Relaxed structures from a DFT study of the gas-phase protolysis Co(acac)2 + HN(CH3)2 → Co(N(CH3)2)(acac) + Hacac; Hacac: acetylacetone (enol), acac: acetylacetonate

They can include metastable forms and fragments. Learned potentials proposed many of the starting structures.

The reactants' complex (12 C, 1 Co, 21 H, 1 N and 4 O atoms, quartet), relaxed in ωB97X-D3(BJ):
39
pbc="F F F"
Co -0.249 -0.116 -0.102
C -3.523 2.185 1.485
H -3.028 2.529 2.406
H -4.151 2.991 1.083
H -4.157 1.328 1.759
C -2.469 1.717 0.504
O -1.699 0.804 0.927
C -2.409 2.313 -0.772
H -3.138 3.09 -1.002
C -1.479 1.972 -1.775
C -1.539 2.694 -3.105
H -0.563 3.162 -3.303
H -2.327 3.457 -3.141
H -1.709 1.953 -3.901
O -0.564 1.1 -1.673
C 2.67 -2.689 -2.163
H 3.478 -1.943 -2.195
H 2.207 -2.707 -3.162
H 3.09 -3.679 -1.941
C 1.626 -2.252 -1.155
O 1.157 -1.093 -1.312
C 1.25 -3.155 -0.13
H 1.735 -4.131 -0.106
C 0.247 -2.896 0.817
C -0.11 -3.965 1.827
H 0 -3.552 2.841
H 0.507 -4.868 1.727
H -1.171 -4.232 1.7
O -0.42 -1.817 0.914
C 1.148 2.273 1.091
H 2.054 2.827 1.397
H 0.659 2.802 0.261
H 0.446 2.243 1.936
N 1.452 0.899 0.679
H 2.037 0.91 -0.151
C 2.116 0.12 1.728
H 1.424 -0.005 2.574
H 3.037 0.611 2.093
H 2.364 -0.878 1.34
